DFT results

Compound & Space group & Case & Functional & Result \\
\hline
copper tantalum oxide (Cu$_3$Ta$_7$O$_{19}$) & No. 176 & (10-11) surface, top layer 3 O, then TaO$_2$ and, on the other side, top layer O, then 2 O & r²SCAN & mean surface excess energy per unit area 1.33 J m⁻²; average isotropic surface stress (positive = tensile) 0.9 N/m \\
(In$_x$Lu$_{1-x}$)$_2$O$_3$ (x = 0.625) & No. 206 & random solid solution & r²SCAN & atomic volume 13.4 Å³/atom \\